Simulation summary

1. hexagonal tungsten rhenium selenide (WReSe4) in P-6m2: PBE+D3(BJ) DOS within ~0.2 eV of E_F 0.560 states/eV per atom
2. hexagonal Ir5Ni intermetallic in P-6m2: DFT-PBE DOS within ~0.2 eV of E_F 1.347 states/eV per atom
3. WMoP2Cl2 in P-6m2, at 3 GPa: DFT-r2SCAN DOS within ~0.2 eV of E_F 0.637 states/eV per atom
4. monoclinic Ir2Co5Ni intermetallic in C2/m, uniaxial strain ε = +1.6% along [100]: DFT-PBE DOS within ~0.2 eV of E_F 1.216 states/eV per atom, spin polarization P close to the Fermi level -38.88 %, largest local spin magnetic moment μ_spin 1.800 Bohr magnetons
5. orthorhombic CaZn2PBi in Pmmm: DFT-PBE DOS within ~0.2 eV of E_F 0.201 states/eV per atom
6. trigonal cadmium manganese telluride (CdMnTe2) in P-3m1, uniaxial strain ε = -1% along [0001]: DFT (LDA) (remark: doubtful) DOS within ~0.2 eV of E_F 0.703 states/eV per atom
7. hexagonal iridium silicide (Ir2Si) in P63/mmc, P = 20 GPa: WC DOS within ~0.2 eV of E_F 0.449 states/eV per atom
8. HfTi2Nb2N5 in R3m: LAK DOS within ~0.2 eV of E_F 0.367 states/eV per atom